First-principles data

## gallium nitride, V_Ga, charge -1, spin 1, about Cs symmetry, nucleus: Ga with 4 N at 1.92 to 1.95 Å, 1.93 Å from the atom with the most spin, mean of 2 alike
PBEsol on HSE06 geometries results
remark: the isotropic part lacks core polarization
A_iso(⁶⁹Ga): -39.2 MHz
anisotropic part (A∥ − a_iso)/2 of the ⁶⁹Ga hyperfine interaction: 1.55 MHz